cubic perovskite SrTiO₃, Pd interstitial defect by r²SCAN (remark: this charge state isn't settled) -> Q_Bader(Pd), q = +4 0.93 e